compound & symmetry & system & theory & remark & isotropic HFCC of ²⁹Si [MHz] & ²⁹Si anisotropic hyperfine parameter b (with A∥ = a + 2b) [MHz] \\
\hline
alpha-quartz silicon dioxide & No. 154 & C–K complex (C$_{\mathrm{O}}$–K$_{\mathrm{i}}$), charge 0, spin 1/2, about C1 symmetry, nucleus: Si with 3 O at 1.61 to 1.62 Å and 1 C at 1.82 Å, 1.82 Å from the atom with the most spin & PBEsol on HSE06 geometries & the isotropic part lacks core polarization & 39.2 & -1.07 \\
elemental silicon & - & vacancy–Li complex (Vac$_{\mathrm{Si}}$–Li$_{\mathrm{i}}$), charge +1, spin 1, about C3v symmetry, nucleus: Si with 4 Si at 2.35 to 2.39 Å, 6.68 Å from the atom with the most spin, mean of 3 alike & DD-PBE0 on HSE06 geometries & the isotropic part lacks core polarization & 1.44 & 0.70 \\
4H-SiC & P63mc & Mg on Si's site next to O on C's site, 4H polytype, charge +1, spin 1/2, on the hexagonal site of C and the quasi-cubic site of Si, about C1 symmetry, nucleus: Si with 4 C at 1.85 to 1.89 Å, 1.85 Å from the atom with the most spin, the lower in isotropic coupling's size of 2 such & r2SCAN on HSE06 geometries & the isotropic part lacks core polarization & 25.4 & 0.56 \\
Si2N2O & Cmc21 & P on Si's site next to P on Si's site, charge -1, spin 1/2, about C1 symmetry, nucleus: Si with 1 O at 1.63 Å and 3 N at 1.70 to 1.74 Å, 3.8 Å from the atom with the most spin & DD-PBE0 on HSE06 geometries & this charge is never the stable one; the isotropic part lacks core polarization & -3.68 & -0.52 \\
beta-Si3N4 & P63/m & Re on Si's site, charge 0, spin 1/2, about Cs symmetry, nucleus: Si with 4 N at 1.71 to 1.75 Å, 2.98 Å from the atom with the most spin, mean of 2 alike & HSE06 & the isotropic part lacks core polarization & -1.48 & -0.97 \\
hafnon (hafnium orthosilicate) & - & F–H complex (F$_{\mathrm{O}}$–H$_{\mathrm{i}}$), charge -1, spin 1/2, about C1 symmetry, nucleus: Si with 1 H at 1.47 Å, 3 O at 1.65 to 1.67 Å and 1 F at 1.98 Å, 3.59 Å from the atom with the most spin & r2SCAN on HSE06 geometries & this charge is never the stable one; the isotropic part lacks core polarization & -132 & -3.17 \\
zinc-blende Si$_{0.5}$Ge$_{0.5}$ & - & Ga–Ga complex (Ga$_{\mathrm{Si}}$–Ga$_{\mathrm{Si}}$), an ordered alloy, charge -1, spin 1/2, about C2v symmetry, nucleus: Si with 4 Ge at 2.37 to 2.41 Å, 2.37 Å from the atom with the most spin, mean of 2 alike & DD-PBE0 on HSE06 geometries & the cell is far too small for this state; the isotropic part lacks core polarization & 4.07 & -1.00 \\
ordered Hf$_{0.5}$Zr$_{0.5}$O$_2$ & No. 7 & Si–vacancy complex (Si$_{\mathrm{Hf}}$–Vac$_{\mathrm{O}}$), polar orthorhombic phase, Hf and Zr in alternate (001) planes, charge -1, spin 1/2, on the O site with 2 Hf and 1 Zr at a mean 2.11 Å, about C1 symmetry, nucleus: Si with 2 O at 1.72 to 1.73 Å, part of the defect and with the most spin & DD-PBE0 on HSE06 geometries & the isotropic part lacks core polarization & -591 & -56.2 \\
ferroelectric orthorhombic hafnium dioxide & - & Si–Ti complex (Si$_{\mathrm{Hf}}$–Ti$_{\mathrm{Hf}}$), charge -3, spin 3/2, about C1 symmetry, nucleus: Si with 3 O at 1.67 to 1.70 Å, part of the defect, 3.24 Å from the atom with the most spin & HSE06 & a state with opposed spins is lower; the ground state is unsure; the electron may be partly the host's own; the isotropic part lacks core polarization & -540 & -20.1 \\
hexagonal lanthanum(III) oxide & - & Si–O complex (Si$_{\mathrm{La}}$–O$_{\mathrm{i}}$), charge +2, spin 1/2, about Cs symmetry, nucleus: Si with 4 O at 1.65 to 1.68 Å, part of the defect, 2.96 Å from the atom with the most spin & PBEsol on HSE06 geometries & the isotropic part lacks core polarization & 1.64 & -0.39 \\